Calculated properties

Formula & Case & Theory & Remark & Result \\
\hline
short-circuited oxide capacitor of tetragonal PbTiO₃ (001) (P4mm) on SrRuO₃(001) and under SrVO₃(001), both electrodes with SrO termination & 17 cation planes thick, ending in TiO2, cubic perovskite SrRuO3 and cubic perovskite SrVO3 strained to fit the film, abrupt single-domain model, polarized away from the top interface, planes counted from the interface that the polarization points away from & r2SCAN+rVV10 & not checked against measurements & polar cation–anion off-centring along the film normal in cation layer 13 0.23 angstrom; polar cation–anion off-centring along the film normal in cation layer 14 0.28 angstrom; polar cation–anion off-centring along the film normal in cation layer 15 0.22 angstrom; polar cation–anion off-centring along the film normal in cation layer 16 0.27 angstrom; polar cation–anion off-centring along the film normal in cation layer 17 0.18 angstrom \\
a shorted capacitor of tetragonal (P4mm) BaTiO3 (001) between Cr(001) electrodes & 16 cation planes thick, ending in TiO2 below and BaO above, bcc Cr strained to fit the film, abrupt single-domain model, polarized away from the top interface, planes counted from the interface that the polarization points away from & r2SCAN+rVV10 & not checked against measurements & polar cation–anion off-centring along the film normal in cation layer 13 0.11 angstrom; polar cation–anion off-centring along the film normal in cation layer 14 0.12 angstrom; polar cation–anion off-centring along the film normal in cation layer 15 0.10 angstrom; polar cation–anion off-centring along the film normal in cation layer 16 0.08 angstrom \\
SrNbO₃/t-PbTiO₃ (P4mm)/SrNbO₃ (001) junction with NbO₂-terminated electrodes at zero bias (short circuit) & 17 cation planes thick, ending in PbO, cubic perovskite SrNbO3 strained to fit the film, started as one domain, polarity named as it started, planes counted from the interface that the polarization points away from & r2SCAN+rVV10 & not checked against measurements; the film split into two opposed domains, so its polarization and field are only means; the relaxation didn't fully converge & polar cation–anion off-centring along the film normal in cation layer 13 -0.25 angstrom; polar cation–anion off-centring along the film normal in cation layer 14 -0.23 angstrom; polar cation–anion off-centring along the film normal in cation layer 15 -0.37 angstrom; polar cation–anion off-centring along the film normal in cation layer 16 -0.32 angstrom; polar cation–anion off-centring along the film normal in cation layer 17 -0.51 angstrom \\